{"formula": "alpha-Zr", "sg": "P63/mmc", "xc": "DFT (PBEsol)", "density of states within about 0.2 eV of the Fermi level [states/eV per atom]": 1.041, "mean Fermi velocity [10⁵ m/s]": 2.839}
{"formula": "Li2Cu2SeTe", "sg": "P4mm", "case": "neutral Te vacancy, 24-atom cell", "xc": "r2SCAN meta-GGA", "mean outward shift of the defect site's first shell of neighbours [Å]": -0.125, "largest shift of a host atom [Å]": 0.293}
{"formula": "wurtzite MgO", "sg": "P63mc", "case": "(10-10) surface, 17.2 Å film", "xc": "HSE06 hybrid DFT", "calculated band gap [eV]": 4.40, "expt.": "bulk MgO (Fm-3m): band gap 7.77 eV"}
{"formula": "orthorhombic TiVCo₂Si₂", "sg": "#31", "case": "neutral Ti_V center, 24-atom supercell, referenced to the pure elements", "xc": "DFT (PBE)", "formation energy [eV]": -0.67}
{"formula": "(100) tetragonal ThCu₂Si₂ surface", "sg": "#139", "case": "6.1 Å thick", "xc": "r2SCAN meta-GGA", "calculated band gap [eV]": 0.00}
{"formula": "trigonal NbReSi", "sg": "#157", "xc": "optB88-vdW", "density of states within about 0.4 eV of the Fermi level [states/eV per atom]": 0.570}
{"formula": "L10 AgPd", "xc": "EAM (force field)", "transverse speed of sound in a polycrystal [km/s]": 1.875, "elastic Debye temperature [K]": 251.4}
{"formula": "rhombohedral MoSeTe", "sg": "#160", "xc": "PBE+D3(BJ)", "remark": "without LO-TO splitting", "highest zone-center phonon [cm-1]": 320}